compound; space group; case; functional; result
Nb4N3; I4/mmm; point defect Fe_Nb, most stable of the symmetry-inequivalent sites; DFT (r2SCAN); "Bader charge of Fe 0.73 e; magnetic moment of Fe 3.10 μB; relaxation volume -2.2 Å³; shortest Fe-N distance 2.21 Å; shortest Fe-Nb distance 2.82 Å"
TiB2; P6/mmm; point defect Fe_i; DFT (r2SCAN); "Bader charge of Fe -0.24 e; magnetic moment of Fe 0 μB; relaxation volume 15.8 Å³; shortest Fe-Ti distance 1.85 Å; shortest Fe-B distance 1.91 Å"
Ti3SiC2; P63/mmc; migration of the iron interstitial; DFT (r2SCAN); "Bader charge of Fe (at the transition state) -0.85 e; magnetic moment of Fe (at the transition state) 1.88 μB; relaxation volume (at the transition state) 10.2 Å³; shortest Fe-Si distance (at the transition state) 2.18 Å; shortest Fe-Ti distance (at the transition state) 2.51 Å"
Ta5N6; P63/mcm; Fe migration by the interstitial mechanism; DFT (r2SCAN); "Bader charge of Fe (at the transition state) 0.79 e; magnetic moment of Fe (at the transition state) 2.49 μB; relaxation volume (at the transition state) 12.4 Å³; shortest Fe-N distance (at the transition state) 1.91 Å"